Computed values

- Ga4NAs2Sb (I-4), O atom occupying a N lattice site (ON), 1-in-4 replacement: optB88-vdW (remark: doubtful: it includes the strain energy of another functional's geometry) substitution energy -1.67 eV